Simulation summary

formula; symmetry; method; result
RbCaNpCl6; P-31c; r2SCAN+U; "average Rb Bader charge 0.90 e; average Ca Bader charge 1.60 e; average Np Bader charge 2.12 e; average Cl Bader charge -0.77 e"
BiIn3Te4; Immm; r2SCAN+rVV10; "450 nm reflectance 61 %; 550 nm reflectance 55 %; 633 nm reflectance 54 %; 650 nm reflectance 53 %"